Computed values

Zn2HfSnN4 [Pc], +0.75% uniaxial strain along [010] by PET-MAD-S 1.6 (machine-learned potential) -> energy difference ΔE with respect to the unstrained lattice 0.354 meV/atom, applied uniaxial stress (σ > 0 for tension) 1.165 GPa